DFT results

Calculations on Ge3SiO8 (space group Immm) (-3.6% axial strain along [100] at fixed cross-section) with MS2 yield a calculated band gap E_g of 2.9 eV.

With PBEsol, we obtain for InAlCO (space group P3m1) (-2.4% biaxial strain in the (0001) plane) a calculated band gap E_g of 0.0 eV.

Calculations on Zr2AlC (space group P63/mmc) (in the unit cell of Ti2AlC) with PBE yield a calculated band gap E_g of 0.0 eV.

Calculations on Pb2ZnN2 (space group I4/mmm) (under 5 GPa pressure) with HSE06 yield a calculated band gap E_g of 0.0 eV.